First-principles data

Within DFT-LDA, wurtzite ZnO with Zr on 2.08% of the cation sites and compensating vacancies on 2.08% of the cation sites (stress-free, one quasi-random Zn46ZrO48 cell) (remark: not checked against measurements) is found to have a √(C33^D/ρ) of 6.30 km/s.